Simulation summary

Task: estimate the HSE06 result for the Fe–Sn complex (Fe_Ga–Sn_Ga) in beta-gallium sesquioxide (S = 5/2 center of charge +1 and roughly C1 symmetry, on one Ga site coordinated by 6 O at 2.00 Å on average and another by 6 O at 2.00 Å on average).
Answer: total net spin on iron atoms 4.30 electrons, total net spin on gallium atoms 0.03 electrons, total net spin on oxygen atoms 0.66 electrons and total net spin on tin atoms 0.00 electrons

Q: What does DD-PBE0 on HSE06 geometries give for Fe incorporated on the Y sublattice (Fe_Y) in cubic yttrium sesquioxide in No. 206 (charge +1, spin 2, on the Y site with 6 O at a mean 2.28 Å, about Ci symmetry)?
A: The total net spin on iron atoms is 3.79 electrons, the total net spin on oxygen atoms is 0.19 electrons and the total net spin on yttrium atoms is 0.02 electrons.